Computed values

Task: estimate the r2SCAN+rVV10 result for TiB$_{2}$(0001) deposited on Sb$_{2}$S$_{3}$(100) (remark: this method failed a lab check: work of separation).
Answer: separation work 3.38 J/m^2

Task: estimate the r2SCAN+rVV10 result for rhombohedral InSe(0001) deposited on As$_{2}$Te$_{3}$(100).
Answer: separation work 0.18 J/m^2, shortest interatomic distance across the interface 3.53 Å and dipole potential step across the interface 0.05 eV

Task: estimate the r2SCAN+rVV10 result for K(110) on Sn-ended CaSnO3(010) (orthorhombic perovskite structure) (remark: this method failed its lab check).
Answer: ideal work of separation (W$_{sep}$) 1.26 J/m^2, work of adhesion (limited to the metal's work of cohesion) 0.26 J/m^2 and Young's contact angle 0 degrees

Task: estimate the r2SCAN+rVV10 result for BAs(110) deposited on SrSnO$_{3}$(001).
Answer: separation work 2.61 J/m^2, shortest interatomic distance across the interface 1.41 Å and dipole potential step across the interface 1.08 eV

Task: estimate the r2SCAN+rVV10 result for Zr$_{2}$Ni(101) deposited on Nb$_{2}$B$_{3}$(010).
Answer: separation work 4.29 J/m^2, shortest interatomic distance across the interface 2.28 Å and contact potential across the interface -0.58 eV

Q: What does r2SCAN+rVV10 give for WC(10-10) deposited on VFeSb(100) (remark: this method failed a lab check: work of separation)?
A: The separation work is 3.51 J/m^2.

Task: estimate the r2SCAN+rVV10 result for CaZn$_{2}$P$_{2}$(0001) deposited on HfS$_{2}$(0001).
Answer: separation work 0.34 J/m^2, shortest interatomic distance across the interface 2.72 Å and dipole potential step across the interface -0.27 eV

Q: What does r2SCAN+rVV10 give for the interface between Ba(110) and KCl(001) (remark: this method failed a lab check: a work of adhesion's change between two substrates)?
A: The ideal work of separation (W$_{sep}$) is 0.24 J/m^2, the work of adhesion (limited to the metal's work of cohesion) is 0.24 J/m^2 and the Young's contact angle is 114 degrees.